Calculations on an isolated slab with 5 metal-atom layers built from bulk P42/nmc Hf$_{0.5}$Zr$_{0.5}$O$_{2}$ in the (101) orientation (indexed with a = 3.6 Å, b = 3.6 Å, c = 5.2 Å, alternating Hf/Zr planes, +1.5% in-plane biaxial strain, unpassivated) with one-shot HSE06 on r²SCAN+rVV10 orbitals and geometries (remark: not checked against measurements; it may have no barrier to the lower form; only metastable; the k-mesh can miss a band edge) yield an ionization energy (IE) of the surface toward which the polarization points of 7.77 eV, an E$_{vac}$ − E$_{VBM}$ at the negative polar surface of 7.84 eV, an electron affinity of the positive polar surface of 2.21 eV, an electron affinity of the negative polar surface of 2.28 eV and a calculated VBM–CBM gap (counting any surface states) of 5.57 eV.
Calculations on the reaction C2H5* + O* → C2H4* + OH* on Mo(110) with r²SCAN+rVV10//rev-vdW-DF2 (remark: not checked against measurements) yield a ΔE$_{r}$ (each adsorbed species calculated separately) of 0.56 eV.
Calculations on the reaction CH3NCH2* → CH3NCH* + H* on Si-terminated TaSi2(10-12) with RPBE//rev-vdW-DF2 yield a reaction barrier measured from the adsorbed reactant of 0.89 eV and an E$_{a}$,app (from the gas-phase reactant) of -0.06 eV.
Calculations on the Mn-doped Σ19(331)[1$\bar{1}$0] symmetric tilt GB of fcc Cu (1.11 nm² per solute atom) with RPBE (remark: the same calculation in r2SCAN missed its lab check) yield a ΔE$_{seg}$ for the most stable segregation site, bulk Cu substitutional reference (negative = attractive) of -0.15 eV.
Calculations on an adlayer of iPr-amd on Al/Ni-terminated NiAl(110) (1.64 nm² cell, iPr-amd: N,N'-diisopropylacetamidinate) with RPBE//rev-vdW-DF2 (remark: not checked against measurements; a forced packing, past saturation) yield a Ē_f per adsorbate (θ = 2.4 nm⁻², zero of energy: CH$_{4}$(g), NH$_{3}$(g), H$_{2}$(g)) of 10.83 eV.
Calculations on a free-standing (111) film of 5 cation layers cut from polar orthorhombic (Pca21) ZrO2 (polar axis c, at +3% biaxial strain, with 1 × (OH⁻ added on the positive face and H⁺ added on the negative face) per 49 Å² cell) with r²SCAN+rVV10 (remark: not checked against measurements) yield a specific surface energy (mean of both faces, relative to the equally strained crystal and free H2O at 0 K) of 1.29 J m-2, an energy relative to the bulk monoclinic (P21/c) phase without strain and free H2O at 0 K of 485.9 meV per cation, an energy of the corresponding bulk at the same strain with respect to unstrained monoclinic (P21/c) bulk of 94.4 meV per cation and a reaction energy relative to the bare film per pair of charges added to the surfaces, with uptake of H$_{2}$O (negative if favorable) of -1.808 eV.
With LC-ωPBE-D3(BJ)/SMD//B3LYP-D4, we obtain for the formation of CH$_{3}$COOH and Ge(OH)$_{3}$(OGeH$_{3}$) from CH$_{3}$C(O)OOH and Ge(OH)$_{3}$(GeH$_{3}$) in aqueous solution (1 M undissociated species in pure water, implicit solvent only) (remark: checked against only a few measurements) a change in Gibbs energy on reaction at 25 °C of -369.4 kJ mol⁻¹.
Calculations on Zr-substituted InGaZnO$_{4}$ (R3m, 11.1% of the Zn sublattice, 1.4×10²¹ cm⁻³) (Ga and Zn ordered into separate layers, periodic impurities in the neutral charge state, lattice vectors from r2SCAN before doping, SOC off) with TASK on r²SCAN geometries (remark: not checked against measurements) yield a band velocity at the Fermi surface normalized to the undoped band's (corrected for the dopant array's band folding) of 1.01, a band-unfolding weight on the Fermi surface of 96 %, a Zr contribution to the band at the Fermi level of 1.0 % and a projection of the pristine host band onto the atom the dopant replaces, at the Fermi surface of 1.1 %.
Calculations on Nb$_\text{In}$ in ordered In$_{0.125}$Al$_{0.875}$N (#8) (ordered phase of the alloy) with hybrid DFT (HSE06) yield a spectral width of the emission at T = 300 K (h⁺ capture, initial q = +1) of 0.62 eV.
With rev-vdW-DF2, we obtain for adsorbed O atom on CoSi$_{2}$(110) with mixed Co–Si termination (remark: this method missed its lab check) a formation energy ΔE$_{f}$ with respect to gaseous H$_{2}$O and H$_{2}$ of -1.31 eV.
With RPBE-D3//r²SCAN+rVV10, we obtain for EtOH adsorbed on β-Si3N4(0001) with 6.0 NH2 and 6.0 NH per nm² (0.67 intact molecules per nm²) (remark: not checked against measurements) an adsorption energy, negative when adsorption is favourable of -0.58 eV.
Calculations on an ordered monolayer of the thiol C11H24S (R-SH → RS* + ½ H2, R = undecyl) on unmodified gold (111) with BEEF-vdW on rev-vdW-DF2 geometries (remark: not checked against measurements; without the metal adatoms that real thiolates bind; without the herringbone reconstruction; a small difference, which magnifies errors) yield a reaction energy per additional molecule as coverage goes from 3.92 to 4.58 nm⁻² (negative if favourable) of -1.2 eV and a reaction energy per additional molecule as coverage goes from 4.58 to 5.49 nm⁻² (negative if favourable) of 1.5 eV.
With ωB97M-V//ωB97X-D3(BJ), we obtain for the gas-phase dissociation MoO2(acac)⁺ → MoO(acac) + O⁺ (acac: acetylacetonato) (remark: not checked against measurements; a ground state's spin is unsure) a dissociation energy at 0 K of 12.90 eV.
Calculations on an O atom (bonded to 3 Ga; 2.85 Å from the defect) at interstitial H (charge +1; as a hydroxyl; nearest metals Ga at 2.4 Å, Ga at 2.6 Å, Zn at 2.6 Å, Zn at 2.6 Å and Zn at 2.6 Å) in a-GaZnO (Ga:Zn = 1:1) with DFT (r2SCAN) (remark: such values missed their lab check; a learned potential made the glass; includes a lasting rearrangement of the glass) yield a ¹⁷O quadrupolar coupling constant C_Q of 5.55 MHz and a quadrupolar asymmetry parameter η$_{Q}$ of 0.29.
Calculations on polar Pca2₁ HfO$_{2}$ containing Ca on 6.25% of cation sites together with compensating O-site vacancies on 3.12% of O sites (single-domain (111) epitaxial film at +2% in-plane biaxial strain, single Hf$_{30}$Ca$_{2}$O$_{62}$ SQS, 1 ∥ long axis, 3 ∥ polarization defined relative to the fluorite phase) with DFT (r2SCAN) (remark: not checked against measurements) yield a piezoelectric stress coefficient e$_{33}$ of -1.13 C/m², a piezoelectric stress coefficient e$_{31}$ of -2.37 C/m², a piezoelectric stress coefficient e$_{32}$ of -1.79 C/m², a piezoelectric stress coefficient e$_{15}$ of -0.37 C/m² and a piezoelectric stress coefficient e$_{24}$ of 0.55 C/m².
With r²SCAN-D4/SMD//B3LYP-D4, we obtain for the Si–O bond-breaking step in the wet etching of SiO$_{2}$ (modeled by the Si(OSiH$_{3}$)$_{2}$(OH)-OSiH$_{3}$ cluster) by aqueous HF with HCl (explicit solvation by 3 extra waters, 1 molar etchant in preassociated form, associative channel) (remark: this method missed its lab check) a Δ‡G at 25 °C (greatest increase from the reactants or any preceding local minimum) of 61.6 kJ mol⁻¹ and a log10 of the per-bond transition state theory rate in s⁻¹ at 25 °C with 1 M preformed etchant complex of 2.0.
Calculations on AlCl adsorbed on Al$_{3}$Sc(111) exposing both Al and Sc atoms with rev-vdW-DF2 (remark: this method missed its lab check) yield a surface binding energy of the adsorbate, E$_{b}$ (negative if bound) of -2.00 eV and a formation energy referenced to solid Al and gas-phase HCl and H$_{2}$ of -1.61 eV.
With HISS, we obtain for the fluorine-on-oxygen substitutional defect in amorphous indium-gallium-zinc oxide (In:Ga:Zn molar ratio of 1:3:6) (where the host O had bonds of 1.82 Å to Ga and 1.87 and 1.94 Å to Zn, Fermi level at the bottom of the conduction band, with respect to 1/2 F$_{2}$ and 1/2 O$_{2}$) (remark: a learned potential made the glass; not checked against measurements; one site in one model) a charged-state formation energy (q = +1) of -0.09 eV and a charged-state formation energy (q = -1) of 0.69 eV.
With ωB97X-D3(BJ), we obtain for gaseous AuMe3⁻ (doublet, anion of: trimethylgold) a zero point energy (ZPE) of 2.832 eV.
With HSE06//r²SCAN+rVV10, we obtain for initially bare Ge(100), with buckled dimers (p(2×2)), after adsorbing 4.7 HBr per nm² (1.28 nm² cell) (remark: a rebuilt layer, which a real surface needn't reach; r2SCAN+rVV10 missed its lab check on level shifts) a vacuum level shift relative to the unmodified surface, referenced to the electrostatic potential deep in the slab of 0.98 eV.
Calculations on the H⁻ + SiH(NH$_{2}$)$_{2}$⁺ ion-pair channel of gas-phase SiH$_{2}$(NH$_{2}$)$_{2}$ under electron impact with CCSD(T)//ωB97X-D3(BJ) (remark: not checked against measurements) yield a thermochemical threshold E$_{th}$(0 K) of 9.10 eV.
With DFT (r2SCAN), we obtain for an O atom (bonded to 4 In at 2.11 to 2.41 Å) in amorphous In-Zn oxide (In:Zn = 5:1) (defect-free, quenched sample 1) (remark: such values missed their lab check; a learned potential made the glass) a ¹⁷O quadrupolar coupling constant C_Q of 2.92 MHz and a quadrupolar asymmetry parameter η$_{Q}$ of 0.36.
With ωB97M-V//ωB97X-D3(BJ), we obtain for gaseous Mo(O)H⁻ (quintet, anion of: hydridooxomolybdenum) (remark: the singlet is spin-contaminated, so the true gap may differ much; a ground state's spin is unsure) a singlet–quintet electronic energy gap, E(singlet) − E(quintet) of 0.37 eV.
With scalar-relativistic r²SCAN, we obtain for an isolated pair of neutral He and Hf atoms (lowest electronic state found, positive if the Hf end is positive) a μ at 0.35 Å separation of 0.47 D, a μ at 0.4 Å separation of 0.49 D, a μ at 0.45 Å separation of 0.44 D, a μ at 0.5 Å separation of 0.61 D, a μ at 0.6 Å separation of 0.98 D and a μ at 0.7 Å separation of 1.30 D.
Calculations on Er-doped antipolar orthorhombic Pbca ZrO$_{2}$ with 18.8% Er on the cation sites and 4.69% charge-compensating O vacancies on the O sites (fully relaxed, single Zr$_{26}$Er$_{6}$O$_{61}$ SQS) with r²SCAN+rVV10 (remark: the antipolar phase is strongly distorted; a more distorted form of the stress-free antipolar phase is lower) yield a volume/cation of 34.49 Å³.
Calculations on the complex of substitutional Ti_Al with off-centre F_Al in Al (#225) (108-atom host supercell) with PBEsol on rescaled r²SCAN geometries (remark: the same calculation in r2SCAN missed its lab check on indium's pairs in Cu and Ag; takes r2SCAN's k-mesh correction, which is too large for this functional; may include binding to the vacancy beside F; the interaction reaches far, so further shells and periodic images may matter; may not be converged with the k-mesh) yield an E$_{b}$ of the most stable configuration found (E$_{b}$ > 0 for attraction) of 0.125 eV.
With rev-vdW-DF2, we obtain for an adlayer of TiCp on Si-terminated TiSi(210) (axes b < c < a) (cell cross-section 0.97 nm^2) (remark: not checked against measurements) an adlayer formation energy per adsorbate at 1.0/nm², with bulk Ti, gaseous CH$_{4}$ and gaseous H$_{2}$ as reference states of 4.21 eV, an adlayer formation energy per adsorbate at 2.1/nm², with bulk Ti, gaseous CH$_{4}$ and gaseous H$_{2}$ as reference states of 4.15 eV and an adlayer formation energy per adsorbate at 4.1/nm², with bulk Ti, gaseous CH$_{4}$ and gaseous H$_{2}$ as reference states of 4.16 eV.
With ωB97X-D3(BJ), we obtain for gaseous Zr(OH)4⁺ (doublet, cation of: tetrahydroxozirconium) a center-to-ligand d$_{min}$(Zr–O) of 1.879 Å, a longest Zr–O distance from the central atom to a ligand of 2.045 Å, a smallest O–Zr–O bond angle of 67 degrees and a widest O–Zr–O angle of 119 degrees.
With LAK on r²SCAN geometries, we obtain for an O atom (bonded to 4 In; 2.91 Å from the defect) at an O vacancy (charge 0; the missing O was bonded to 3 In and 1 Ga; nearest metals Ga at 1.6 Å, In at 1.8 Å, In at 2.4 Å, In at 2.7 Å and In at 3.4 Å) in amorphous oxide with a metal composition of In:Ga:Zn = 3:1:1 (remark: such values missed their lab check; a learned potential made the glass) a ¹⁷O quadrupolar coupling constant C_Q of 3.67 MHz.
Calculations on Y4PtGa12 (Im-3m) (r2SCAN structure) with r²SCAN + Boltzmann transport with a constant mean free path (remark: this method missed its lab check; the bands' parts of the mean Hall coefficient nearly cancel, so unequal scattering could change even its sign) yield a n$_{H}$(295 K) from the magnitude of the mean Hall coefficient of 1.43 ×10²² cm⁻³ and a Hall mobility per nm of mean free path at 295 K of 1.65 cm2/V·s.
Calculations on the reaction 2 As (top layer) → As2(g) + a dimer vacancy (desorption of a group V dimer) at the two atoms of one dimer (bare As and bare As) on clean In0.5Ga0.5As(001)-c(4×4)β (the dimer is the middle one of its block, 1.38 nm² cell) with HSE06-D3(BJ)//r²SCAN+rVV10 (remark: not checked against measurements; for the first to leave a perfect terrace; no saddle was found; one random arrangement of the alloy) yield a forward reaction barrier, E$_{a}$,fwd of 4.27 eV.
Calculations on Ca$_\text{Si}$ in 4H-SiC (most favourable atomic arrangement for each defect charge) with hybrid DFT (HSE06) (remark: not checked against measurements) yield a min eig(P$_{ij}$), elastic dipole tensor, q = -1, E$_{F}$ − E$_{VBM}$ = 0 (positive for expansion) of 18.6 eV, a middle eigenvalue of the elastic dipole tensor, charge state -1, E$_{F}$ at the valence band maximum (positive for lattice expansion) of 21.0 eV and a maximum principal elastic dipole, charge -1, E$_{F}$ − E$_{VBM}$ = 0 (positive for expansion) of 21.4 eV.